DFT results

ZrNi4Sb (F-43m), +2.4% biaxial strain in the (001) plane; DFT (r2SCAN); net moment: 0.18 μB/atom